Simulation summary

PET-OMat-S (machine-learned potential) gives W2MoGeC4 (space group P3m1) (+1% biaxial strain in the (11-20) plane, other dimensions held) a lowest optical phonon at the zone centre (negative if imaginary) of 46.74 cm⁻¹.
DFT-r2SCAN gives AlGa₃P₄ (space group P3m1) (+1.8% [0001]/[11̄00] shear strain) a lowest optical phonon at the zone centre (negative if imaginary) of 67.33 cm⁻¹.
DFT-PBEsol gives Ca₂NiP (space group Amm2) a lowest optical phonon at the zone centre (negative if imaginary) of 107.5 cm⁻¹, an electron-phonon coupling constant λ of 0.499 and an electrons' mean free path at 300 K of 3.511 nm.
DFT-PBEsol gives HfTaInAl (space group P4mm) a lowest optical phonon at the zone centre (negative if imaginary) of 86.06 cm⁻¹, a resistivity from phonons at 300 K (in the basal plane) of 15.21 μΩ cm, a resistivity from phonons at 300 K (along c) of 23.98 μΩ cm, an electron-phonon coupling constant λ of 0.278 and an electrons' mean free path at 300 K of 9.703 nm.
DFT-PBEsol gives TeO₂ (space group C2) a lowest optical phonon at the zone centre (negative if imaginary) of 106.6 cm⁻¹.
N12 predicts that NaB₂NbO₆ (space group R3̄) has a lowest optical phonon at the zone centre (negative if imaginary) of 140.1 cm⁻¹, a mean electronic relative permittivity of 3.666, a long-wavelength refractive index (mean over directions) of 1.915 and a birefringence (extraordinary less ordinary index) of -0.359.
r2SCAN+D3(BJ) gives Zr₃STe₃Se₂ (space group P1) a lowest optical phonon at the zone centre (negative if imaginary) of 66.60 cm⁻¹.
DFT-PBEsol predicts that NaLiV2S4 (space group P-3m1) has a lowest optical phonon at the zone centre (negative if imaginary) of 67.62 cm⁻¹.